| compound | space group | theory | remark | energy of formation [eV per atom] | experiment |
|---|---|---|---|---|---|
| InNiO3 | P63/mmc | GGA-PBEsol | doubtful: it includes the strain energy of another functional's geometry | -1.18 | - |
| orthorhombic Ni3VSi8 | Cmmm | GGA-PBE | - | -0.23 | - |
| cubic CdPtLu4 | F-43m | SevenNet-0 (machine-learned potential) | - | -0.64 | - |
| CdHgSSe | Pmm2 | PET-OMat-S (machine-learned potential) | - | -0.39 | - |
| triclinic Zr7As4O8 | P-1 | GGA-PBEsol | - | -2.34 | - |
| tetragonal SnZrSr2O6 | P4/mmm | SevenNet-l3i5 (machine-learned potential) | - | -2.70 | - |
| orthorhombic CaF2 | Pmc21 | r²SCAN | doubtful: it includes the strain energy of another functional's geometry | -4.04 | CaF2 (fluorite, Fm-3m): formation enthalpy -1215 kJ/mol, or -4.198 eV/atom (298 K) |
| trigonal Mg3H4O5 | P-3m1 | LDA | - | -2.18 | - |